DFT results

Task: estimate the HSE06 (relaxed in HSE06) + transition-state theory with r2SCAN prefactors result for two H at a single O vacancy site in amorphous In Ga Zn oxide with In, Ga and Zn in the atomic ratio 1:1:4 (averaged over sites) (remark: a learned potential made the glass; not checked against measurements).
Answer: log10 of the lowest-barrier hop's rate per second (charge 0, H moves among the metals, at 100 °C) 2.5, log10 of the lowest-barrier hop's rate per second (charge 0, H moves among the metals, at 250 °C) 5.4 and log10 of the lowest-barrier hop's rate per second (charge 0, H moves among the metals, at 400 °C) 7.1

Task: estimate the HSE06 (relaxed in HSE06) + transition-state theory with r2SCAN prefactors result for O vacancy in amorphous In–Ga–Zn–O with a cation ratio In:Ga:Zn of 1:3:6 (averaged over sites) (remark: a learned potential made the glass; not checked against measurements).
Answer: log10 of the lowest-barrier hop's rate per second (charge +2, the vacancy moves, at 100 °C) 3.4, log10 of the lowest-barrier hop's rate per second (charge +2, the vacancy moves, at 250 °C) 6.1 and log10 of the lowest-barrier hop's rate per second (charge +2, the vacancy moves, at 400 °C) 7.7